{"compound": "gaseous MoBr", "system": "name: molybdenum monobromide", "method": "binary-encounter-Bethe (BEB) theory on G0W0 levels//ωB97X-D3(BJ)", "remark": "not checked against measurements", "electron-impact total ionization cross section (TICS) at 70 eV [Å²]": 11.6, "electron-impact total ionization cross section (TICS) at 100 eV [Å²]": 10.8, "electron-impact total ionization cross section (TICS) at 200 eV [Å²]": 8.14, "electron-impact total ionization cross section (TICS) at 500 eV [Å²]": 4.62, "electron-impact total ionization cross section (TICS) at 1000 eV [Å²]": 2.76}
{"compound": "gaseous VCl3(NEt2)", "system": "name: trichloro(diethylamido)vanadium", "method": "binary-encounter-Bethe (BEB) theory on Hartree-Fock orbitals with an ωB97M-V threshold", "remark": "not checked against measurements; its ionization threshold is unsure", "electron-impact total ionization cross section (TICS) at 70 eV [Å²]": 23.4, "electron-impact total ionization cross section (TICS) at 100 eV [Å²]": 23.0, "electron-impact total ionization cross section (TICS) at 200 eV [Å²]": 18.5, "electron-impact total ionization cross section (TICS) at 500 eV [Å²]": 10.9, "electron-impact total ionization cross section (TICS) at 1000 eV [Å²]": 6.64}